* monoclinic rubidium hexachloroantimonate(V) (RbSbCl6) (space group C2/c, #15): r²SCAN+rVV10 computed energy gap 2.51 eV
* Ca2Rh3P3 (space group Immm): r²SCAN computed energy gap 0.00 eV
* cubic ZnCd3Se4 (space group P-43m, #215): HSE computed energy gap 1.69 eV
* monoclinic Ti7Pb16SiO32 (space group Cm, #8), start: r²SCAN: GW (G0W0@r²SCAN) computed energy gap 4.10 eV